r2SCAN gives tetragonal V2Mn3Al in P4/mmm a distance between the nearest vanadium and manganese atoms of 2.57 angstrom and a distance between the nearest manganese and aluminum atoms of 2.65 angstrom.
r2SCAN predicts that CaYPd2 in P4/mmm has a distance between the nearest calcium and palladium atoms of 3.02 angstrom and a distance between the nearest yttrium and palladium atoms of 3.02 angstrom.